{"formula": "amorphous Si3N4 (NH2: 4.3 nm⁻², NH: 4.3 nm⁻²)", "case": "surface N atom (bonded to H and 2 Si, and to Si of the adsorbate; 1.0 Å below the adsorbate-free surface's top heavy atom) beside intact adsorbed SiH2I2, θ = 0.86 nm⁻²", "xc": "r2SCAN ΔSCF on r2SCAN+rVV10 geometries", "remark": "its lab check passed, but had no case like this; one small patch, and a learned potential made the glass; the surface is metastable, as it has a lower form; partly dissociated, with a bond stretched by over 18%", "N 1s core ionization energy (relative to the vacuum level of the surface with no adsorbate, calibrated using one experimental peak) [eV]": 402.49, "N 1s BE shift from the substrate signal [eV]": 1.47, "ΔBE_initial(N 1s) vs. substrate peak [eV]": 1.42, "final-state component of the N 1s CLS (referenced to the substrate line) [eV]": 0.05}
{"formula": "monoclinic HfO2", "sg": "P21/c", "case": "defect pair of N replacing O and Si replacing Hf, most stable configuration of each charge state", "xc": "HSE", "remark": "not checked against measurements", "defect relaxation volume in charge state -1 at EF = E_VBM [Å3]": 2.6, "V_rel (q = -1, EF = CBM) [Å3]": 2.5, "sensitivity of the defect formation energy to biaxial tensile strain in the (001) plane, charge state -1, electron chemical potential at the VBM [meV/%]": 72, "formation energy change per unit tensile strain under [100] uniaxial stress, q = -1, EF at the valence band maximum [meV/%]": -11}
{"formula": "bare Ru(0001)", "case": "RuO4 adsorbed on a full inhibitor layer of ethanethiol (bound by EtSH → C2H5S* + ½ H2; 6.3 per nm²), less one molecule per cell,, 1.57 nm² cell", "xc": "transition-state theory on rev-vdW-DF2//r2SCAN+rVV10", "remark": "not checked against measurements; its electronic state is in doubt; the inhibitors move aside, over an unknown barrier; with estimated vibrations", "Arrhenius activation energy of molecular desorption at 250 °C [eV]": 2.74, "150 °C rate constant for desorption as the intact molecule, as log10(k/s⁻¹)": -14.9, "250 °C rate constant for desorption as the intact molecule, as log10(k/s⁻¹)": -8.7, "350 °C rate constant for desorption as the intact molecule, as log10(k/s⁻¹)": -4.4}
{"formula": "aqueous-phase scission of the silicon–oxygen bond in Si(OH)2F-OSiH3 (a molecular model for SiO2) by the OH⁻ ion", "case": "2 additional explicit H₂O, etchant at 1 mol L⁻¹, associative reaction path", "xc": "r2SCAN-D4/SMD//B3LYP-D4", "remark": "this method missed its lab check", "free energy of the pre-reaction complex with respect to the isolated reactants at 25 °C [kJ mol⁻¹]": -39.8, "Gibbs free energy change at 25 °C from the separated reactants to transition state 1 (Si-O bond-forming step) [kJ mol⁻¹]": 12.8, "ΔG of the adduct intermediate with respect to the separate reactants at 25 °C [kJ mol⁻¹]": -37.7, "ΔG of TS2 vs. separated reactants (Si–O cleavage, 25 °C) [kJ mol⁻¹]": -12.2, "G_rel of the product complex (25 °C, reference: infinitely separated reactants) [kJ mol⁻¹]": -42.7}
{"formula": "clean Si(001)-2×1", "case": "band of the Ge-H stretch of GeH bonded to B, Ge and two Si (one mode per cell) at the reacting site after the step BH3(g) → BH2* + H* (at the two atoms of one dimer (bare Ge and bare Ge)), 2.4 nm² cell", "xc": "GGA-PBEsol", "remark": "the product may have lower forms", "mean bond distance of the stretching bonds [Å]": 1.560}
{"formula": "an extra Bi atom in organosilicate glass (SiCOH) with two methyl groups to three Si", "case": "charge -1, Fermi level at mid-gap, mean over cells' lowest sites", "xc": "r2SCAN+rVV10 on r2SCAN geometries", "remark": "not checked against measurements; the glass is a bond-switching model", "insertion energy relative to bulk Bi [eV]": 3.99, "solution energy relative to an isolated Bi atom [eV]": 1.44}
{"formula": "amorphous-phase Ga2O3", "case": "O atom (bonded to 3 Ga; 3.39 Å from the defect) (the higher in coupling of 2 such) at interstitial H (charge -1; as a hydroxyl; nearest metals Ga at 2.0 Å, Ga at 2.5 Å, Ga at 2.5 Å, Ga at 3.1 Å and Ga at 3.7 Å)", "xc": "HSE06 on r2SCAN geometries", "remark": "such values missed their lab check; a learned potential made the glass; metals trap two of the electrons, and in HSE06 such forms are almost never as stable as charge +1", "¹⁷O QCC (C_Q) [MHz]": 5.97}
{"formula": "4H-SiC", "case": "Cr replacing Si, 4H polytype, charge -2, spin 2, on the quasi-cubic site of Si, about C3v symmetry, nucleus: C with 3 Si at 1.83 Å and 1 Cr at 2.05 Å, 2.05 Å from the atom with the most spin", "xc": "r2SCAN on HSE06 geometries", "∫(ρ↑ − ρ↓) dV over the atom's Voronoi cell [electrons]": -0.005}
{"formula": "Te-substitutional Sn in freestanding ML 2H-MoTe2", "xc": "rev-vdW-DF2", "remark": "not checked against measurements", "formation energy when neutral (from α-Sn and solid Te) [eV]": 1.98}
{"formula": "amorphous In-Ga oxide (In:Ga = 3:1)", "case": "In atom (bonded to 6 O; 3.91 Å from the defect) at interstitial H (charge +1; as a hydroxyl; nearest metals In at 2.7 Å, In at 2.8 Å, In at 2.8 Å, In at 3.0 Å and In at 3.0 Å)", "xc": "r²SCAN", "remark": "not checked against measurements; a learned potential made the glass; includes a lasting rearrangement of the glass; without the cell's charged background, about 0.2 eV higher per unit of positive charge; with the core hole its sign may differ", "ΔEB(In 1s, initial state) with respect to the pristine-film In average [eV]": -0.06, "initial-state chemical shift of the In 1s XPS binding energy from the same atom's defect-free value [eV]": 0.18}
{"formula": "Cu monovacancy in a-Cu50Ta50", "case": "avg. over sites", "xc": "RPBE on r2SCAN geometries", "remark": "not checked against measurements; a learned potential made the glass; only 2 sites gave a value; sites were chosen for an easy hop of the host's atom", "ΔE‡ for a neighboring Cu atom hopping into the vacancy [eV]": 0.59}
{"formula": "decomposition of adsorbed Al(CH3)2ClI to adsorbed Al(CH3)2Cl and adsorbed I on aluminum-terminated θ-CuAl2(001) with 8.2 preadsorbed chlorine atoms per square nanometer", "case": "surface cell area 1.46 nm²", "xc": "optB88-vdW//rev-vdW-DF2", "remark": "the same calculation in rev-vdW-DF2 missed its lab check on clean surfaces' barriers; the surface itself rearranges; the layer rearranges into a higher form than its reference, and a lower one may exist; only an estimate, as no saddle converged", "activation energy from the adsorbed reactant [eV]": 0.40, "reverse reaction barrier with respect to separately adsorbed products [eV]": 0.35}
{"formula": "the reaction BH2Cl* → BH2* + Cl* on Rh(111)", "xc": "r2SCAN+rVV10//rev-vdW-DF2", "remark": "not checked against measurements; the slab's lower magnetic state isn't used", "reaction energy with each species adsorbed separately [eV]": -0.44}
{"formula": "InGaZnO4 in a low-density amorphous state at 5.53 g/cm³", "case": "O atom (neighbours Ga at 1.82 Å (which has 4 O), Zn at 1.99 Å (4 O), In at 2.09 Å (5 O)), melt-quench model no. 3, without defects, 1 eV smearing, energy calibration from the experimental ZnO peak position", "xc": "r2SCAN with half a core hole", "remark": "not checked against measurements; a learned potential made the glass", "absolute height of the 1st of 3 peaks in the oxygen K-edge absorption spectrum [Mb]": 1.17, "X-ray absorption cross-section σ at the 2nd of 3 O K-edge peaks [Mb]": 0.88, "σ_abs at the 3rd of 3 O K-edge peaks [Mb]": 0.55}
{"formula": "gas-phase reaction AsBr3 + H2O → AsBr2(OH) + HBr", "xc": "PBE0-D3(BJ)", "remark": "not checked against measurements; the barrier from the reactants' complex may be much higher", "one-step barrier height in enthalpy at 298 K with respect to the free reactants [kJ mol⁻¹]": 55.1, "ΔS_act at 298 K, 1 bar (one step, reactants at infinite separation) [J/(mol K)]": -143}
{"formula": "the gas-phase dissociative ionization e⁻ + BH3(NHMe2) → BH3 + HNMe2⁺ + 2 e⁻", "xc": "ωB97M-V//ωB97X-D3(BJ)", "remark": "not checked against measurements", "thermochemical threshold Eth(0 K) [eV]": 9.69}